r2SCAN+U gives Li5Mn3O8 (P1) an average Bader charge of Li of 0.90 e, an average Bader charge of Mn of 1.91 e and an average Bader charge of O of -1.28 e.

r²SCAN gives CaSn(CO3)2 (R-3) a splitting of the top two valence bands of 0.98 eV.

r2SCAN+U predicts that KSrUCl6 (P-31c) has an E_hull of 55 meV atom⁻¹ and a density of 3.08 g/cm^3.

r2SCAN+rVV10 predicts that disulphur dichloride (Fdd2) has an elastic shear modulus of 5.4 GPa, a Young's modulus E of 13.7 GPa, a Poisson ratio of 0.27, a density of 2.12 g/cm^3, an inverse volume compressibility of 9.9 GPa and a universal anisotropy index (5G_V/GR + KV/KR − 6) of 0.82.

r2SCAN+rVV10 gives Tl3Ge2Cl7 (I4/mmm) a splitting of the top two valence bands of 0.46 eV.

r²SCAN gives La2Pt4CuZn3 (P-4m2) an average Bader volume per La atom of 21.0 Å^3, an average Bader volume per Pt atom of 23.4 Å^3, an average Bader volume per Cu atom of 14.0 Å^3 and an average Bader volume per Zn atom of 13.1 Å^3.

r²SCAN predicts that Sc2WB6 (P6/mmm) has a L* of 77, a color coordinate a* of 2, a yellowness (b*) of 4 and a chroma (C*ab) of 5.

r²SCAN predicts that BaIr2Ge2 (Fddd) has an interband ε2 at 0.5 eV of 42, an interband ε2 at 0.75 eV of 28, an interband ε2 at 1 eV of 23, an interband ε2 at 1.25 eV of 16, an interband ε2 at 1.5 eV of 12 and an interband ε2 at 2 eV of 10.

r²SCAN gives MoMn4Ir (F-43m) an elastic shear modulus of 107 GPa, a Young's modulus E of 266 GPa, a Poisson ratio of 0.25, a density of 11 g/cm^3, an inverse volume compressibility of 175 GPa and a universal anisotropy index (5G_V/GR + KV/KR − 6) of 0.00.

r²SCAN predicts that Sr2PtCuN (P4/mmm) has a bulk modulus B of 74 GPa.

r²SCAN predicts that BaAu3Si (P4/nmm) (remark: metallic, and in good metals electrons carry most of the heat) has a bulk modulus divided by modulus of rigidity of 3.17, a longitudinal sound velocity of 3.18 km s⁻¹, a shear sound velocity of 1.50 km s⁻¹, a mean acoustic wave velocity of 1.69 km s⁻¹, a θD of 177 K and a theoretical minimum κL of 0.43 W/(m·K).

r²SCAN predicts that PbIn2S4 (Pnma) has a hole effective mass along b of 1.3 m₀, a c-axis hole effective mass of 2.1 m₀ and a hole mass along the a-axis of 2.5 m₀.

r2SCAN+rVV10 predicts that K3NbO2S2 (Fmm2) has a splitting of the top two valence bands of 0.34 eV.

r2SCAN+U gives maricite sodium iron(II) phosphate a splitting between the top valence band and the next same-spin band of 0.00 eV.

r²SCAN gives Ra4CmIr3O12 (C2/m) an average Bader volume per Ra atom of 25.9 Å^3, a Bader basin volume averaged over Cm sites of 15.8 Å^3, an average Bader volume per Ir atom of 11.5 Å^3 and an average Bader volume per O atom of 12.9 Å^3.

r²SCAN predicts that RbCaCdF6 (Imma) has a number of 4p electrons per rubidium atom in filled states of 6.0, a DOS-weighted average of E − E_VBM over occupied Rb 4p states of -6.86 eV, a number of 4d electrons per cadmium atom in filled states of 9.7, a DOS-weighted average of E − E_VBM over occupied Cd 4d states of -5.69 eV, a number of 2p electrons per fluorine atom in filled states of 5.7 and a DOS-weighted average of E − E_VBM over occupied F 2p states of -1.49 eV.

r2SCAN+U+rVV10 gives KCu2MoCl8 (P-1) a shortest Cu–Cl bond length of 2.23 Å, a shortest Mo–Cl bond length of 2.35 Å and a shortest K–Cl bond length of 3.11 Å.

r²SCAN predicts that Hf4ZnC3 (P6_3/mmc) has a shortest Hf–C bond length of 2.23 Å and a shortest Hf–Zn bond length of 2.96 Å.

r²SCAN gives LaZrNi2Ge2 (P-3m1) a ΔEf of -0.8 eV atom⁻¹.

r2SCAN+rVV10 gives La2SnSe4 (C2/m) a me* (DOS) of 1.3 m₀, an effective density of states in the conduction band at 300 K of 3.8e+19 cm^-3, a splitting between the lowest and second-lowest conduction bands of 0.53 eV, an effective mass of holes of 0.72 m₀, a DOS effective mass m*_DOS (holes) of 1.3 m₀ and a hole effective density of states (Nv) at 300 K of 3.6e+19 cm^-3.

r²SCAN predicts that La8Cu2Au (C2/m) has a number of 5d electrons per gold atom in filled states of 9.5 and an occupied Au 5d band center relative to the Fermi level of -4.94 eV.

r²SCAN predicts that Sr11Ru4O24 (I4_1/a) has an elastic shear modulus of 48.1 GPa, a Young's modulus E of 125 GPa, a Poisson ratio of 0.30, a density of 5.36 g/cm^3, an inverse volume compressibility of 101 GPa and a universal anisotropy index (5G_V/GR + KV/KR − 6) of 0.05.

r²SCAN gives Ta6CrPt (I4/mmm) an average volume per atom of 17 Å³/atom.

r2SCAN+U gives LiMoSb2O8 (Cmmm) a me* (DOS) of 0.82 m₀, an effective density of states in the conduction band at 300 K of 1.9e+19 cm^-3, an energy offset of the next same-spin conduction band of 0.48 eV, an effective mass of holes of 5.1 m₀, a DOS effective mass m*_DOS (holes) of 7.1 m₀ and a hole effective density of states (Nv) at 300 K of 4.7e+20 cm^-3.

r²SCAN predicts that Na2Li2PdO4 (C2/m) has a conduction-band effective mass of 1.20 m₀.

r²SCAN predicts that lanthanum scandium oxide (P6_3/mmc) has a bulk modulus B of 148 GPa.

r²SCAN gives PtAuGa2 (C2/m) a shortest Pt–Ga bond length of 2.57 Å and a shortest Pt–Au bond length of 2.70 Å.

r²SCAN gives Ti2Co2PdAl5 (P4/mbm) a worst-axis ρ0λ of 23.6 ×10⁻¹⁶ Ω m².

r²SCAN gives Ti2Nb3Si4 (P2_1/c) an average interband ε₂ between 800 and 2500 nm of 40.

r²SCAN predicts that the Mössbauer hyperfine parameters of 121Sb in Pd14SbAs (Amm2) has an isomeric shift of Sb referred to InSb of 1.83 mm/s, an eQV_zz(Sb) of 0.63 mm/s, an EFG tensor eigenvalue Vzz for Sb of -1.44 ×10²¹ V/m² and a quadrupole asymmetry parameter for antimony of 0.25.

r2SCAN+rVV10 gives Cs2EuTa6Cl18 (R-3) an E_hull of 0.0 meV atom⁻¹, a cohesion energy of 4.75 eV atom⁻¹, a density of 5.33 g/cm^3 and a formation energy with SOC of -1.870 eV atom⁻¹.

HSE predicts that SrSiO3 (R-3c) has a calculated lowest direct bandgap of 6.22 eV and a calculated Eg^SOC of 6.19 eV.